{"compound": "In2Cu2Hf2SeS5", "space_group": "Pm, No. 6", "method": "r²SCAN", "mean atomic volume [A^3/atom]": 22}
{"compound": "MgHgZn2Te4", "space_group": "I-4, No. 82", "system": "Zn-site Ga (site 1 of 2), substitution level 1/8", "method": "HSE", "remark": "doubtful", "substitution energy [eV]": 1.4}
{"compound": "RhAsTe", "space_group": "P2_13, No. 198", "method": "r²SCAN", "computed bandgap energy [eV]": 0.7}
{"compound": "ZrTa2MoS8", "space_group": "Pmm2, No. 25", "system": "neutral Mo-on-Ta antisite (site 1 of 2), 24-atom supercell, referenced to the pure elements", "method": "r²SCAN", "remark": "doubtful: it includes the strain energy of another functional's geometry", "formation energy E_f [eV]": 0.9}